Simulation summary

| Formula | Symmetry | Functional | Screening parameter μ [Å⁻¹] |
|---|---|---|---|
| monoclinic ordered Ga0.25Al0.75N | Pm | a fit to the RPA's screening (on r2SCAN's bands) | 1.40 |
| rhombohedral ordered In1.5Ga0.5O3 | R-3 | a fit to the RPA's screening (on r2SCAN's bands) | 1.41 |
| tetragonal RbLiHgS2 (rubidium lithium mercury sulfide) | I-4m2 | a fit to the RPA's screening (on r2SCAN's bands) | 1.20 |
| wurtz-stannite Ag2CdGeS4 | - | a fit to the RPA's screening (on r2SCAN's bands) | 1.26 |
| cubic ordered In0.25Al0.75As | P-43m | a fit to the RPA's screening (on r2SCAN's bands) | 1.17 |
| chalcopyrite MgSiP2 | I-42d | a fit to the RPA's screening (on r2SCAN's bands) | 1.20 |
| spinel In2O4Zn | - | a fit to the RPA's screening (on r2SCAN's bands) | 1.39 |
| trigonal Mg2ZnAs2 (magnesium zinc arsenide) | P3m1 | a fit to the RPA's screening (on r2SCAN's bands) | 1.20 |
| triclinic In2O5P | P-1 | a fit to the RPA's screening (on r2SCAN's bands) | 1.38 |
| rhombohedral KErSe2 (potassium erbium selenide) | R-3m | a fit to the RPA's screening (on r2SCAN's bands) | 1.21 |
| orthorhombic BiInTe (bismuth indium telluride) | Pnma | a fit to the RPA's screening (on r2SCAN's bands) | 1.13 |
| Ca2PN3 | Cmce | a fit to the RPA's screening (on r2SCAN's bands) | 1.42 |
| paraelectric Al2BaO4 | - | a fit to the RPA's screening (on r2SCAN's bands) | 1.35 |
| ZnAlON | Pmc21 | a fit to the RPA's screening (on r2SCAN's bands) | 1.40 |
| orthorhombic Sr2SnS4 (strontium tin sulfide) | Ama2 | a fit to the RPA's screening (on r2SCAN's bands) | 1.24 |
| orthorhombic MgN2Si | Pna21 | a fit to the RPA's screening (on r2SCAN's bands) | 1.40 |